Task: estimate the PET-OMat-S (machine-learned potential) result for PtNiGe2 (Pmn21).
Answer: volume 15.5 Å³/atom

Task: estimate the PBEsol result for Ga4Br7 (R-3m) (-0.75% biaxial strain in the (0001) plane).
Answer: average electron effective mass 0.45 mₑ

Task: estimate the PBE0@PBE result for antifluorite potassium monoxide (Fm-3m, #225) ([111] axis strained uniaxially by -1.6%).
Answer: calculated energy gap 4.10 eV

Task: estimate the rev-vdW-DF2 result for PbCdSnTe4 (R3m, #160) (uniaxially strained by -4.5% along [0001], zero transverse strain).
Answer: avg. NN distance rNN 3.027 Å, minimum distance from Pb to its nearest neighbors 3.163 Å and largest Pb–ligand distance in the first coordination shell 3.175 Å